DFT results

Compound & Symmetry & Case & Method & Remark & Surface energy [J/m^2] \\
\hline
Ba2V3O9 & P21 & (001) surface & r²SCAN+U+rVV10 & - & 0.73 \\
NdNi2Sn2 & P4/nmm & (103)-oriented surface, spin polarization neglected & DFT-r2SCAN & - & 1.19 \\
Sc$_{4}$TiCo$_{5}$ & P4/mmm, tetragonal & (001) surface plane & DFT-r2SCAN & - & 2.06 \\
TaRu$_{2}$ & Pnma, orthorhombic & (101) surface plane & DFT-r2SCAN & - & 2.90 \\
Ba$_{5}$Ga$_{4}$Se$_{10}$ & C2, monoclinic & (100) surface plane & DFT-r2SCAN & - & 0.42 \\
Lu$_{3}$GeSe$_{2}$ & Immm, orthorhombic & (103) surface plane & r²SCAN+rVV10 & - & 0.91 \\
Tb2Ir2Si & C2/c & (100) surface & DFT-r2SCAN & - & 1.54 \\
Zr$_{2}$NbC$_{3}$ & P$\bar{3}$m1, trigonal & (01$\bar{1}$2) surface plane & DFT-r2SCAN & - & 1.57 \\
Mo$_{5}$Ge$_{3}$ & I4/mcm, tetragonal & (100) surface plane & DFT-r2SCAN & - & 1.74 \\
SrCu$_{2}$O$_{2}$ & I4$_{1}$/amd, tetragonal & (100) surface plane & r²SCAN+rVV10 & - & 0.89 \\
Bi$_{3}$MnNb$_{12}$O$_{36}$ & P1, triclinic & (100) surface plane & DFT-r2SCAN & - & 0.67 \\
Zr$_{5}$RuSb$_{3}$ & P6$_{3}$/mcm, hexagonal & (21$\bar{3}$0) surface plane & DFT-r2SCAN & - & 1.15 \\
Ac$_{2}$Ir & Pnma, orthorhombic & (201) surface plane & DFT-r2SCAN & - & 0.65 \\
ordered CdTe$_{0.2}$Se$_{0.8}$ & P3m1, trigonal & (11$\bar{2}$1) surface plane & r²SCAN+rVV10 & - & 0.45 \\
wurtzite-derived Zn$_{2}$SbN$_{3}$ & - & (010) surface plane & r²SCAN+rVV10 & - & 1.54 \\
CaZn$_{2}$Sb$_{2}$ & P$\bar{3}$m1, trigonal & (10$\bar{1}$3) surface plane & DFT-r2SCAN & - & 0.48 \\
Mg$_{2}$Ni$_{3}$Si Laves phase & - & (11$\bar{2}$0) surface plane, non-spin-polarized & DFT-r2SCAN & - & 2.00 \\
ordered Li$_{2}$Mg$_{0.5}$Hg$_{0.5}$ & P2$_{1}$/m, monoclinic & (013) surface plane & DFT-r2SCAN & - & 0.66 \\
ordered Mg$_{0.8}$Cd$_{0.2}$Te & P3m1, trigonal & (01$\bar{1}$1) surface plane & r²SCAN+rVV10 & perhaps lowered by a distortion & 0.49 \\
Si2Te & P-1 & (001) surface & r²SCAN+U+rVV10 & - & 0.21 \\
Y$_{2}$Ge$_{2}$O$_{7}$ & P2$_{1}$/c, monoclinic & (102) surface plane & DFT-r2SCAN & - & 0.99 \\
K$_{4}$TeO$_{5}$ & I4, tetragonal & (101) surface plane & DFT-r2SCAN & may be polar & 0.45 \\
Be$_{15}$CdSn$_{16}$P$_{32}$ & P$\bar{4}$, tetragonal & (112) surface plane & DFT-r2SCAN & may be polar & 1.03 \\
Sm$_{2}$BeGa$_{2}$O$_{7}$ & P$\bar{4}$2$_{1}$m, tetragonal & (301) surface plane & DFT-r2SCAN & - & 1.36 \\